La2LuAlO6 (No. 14)
functional: WC
hole conductivity effective mass (directional harmonic mean): 1.397 m_e

Na5AuO2Te (No. 123)
functional: PBEsol
hole conductivity effective mass (directional harmonic mean): 0.825 m_e
Hill shear modulus: 14.61 GPa
isotropic Young's modulus in the Voigt–Reuss–Hill (VRH) scheme: 38.32 GPa
elastic tensor component C11: 60.24 GPa
elastic tensor component C12: 11.91 GPa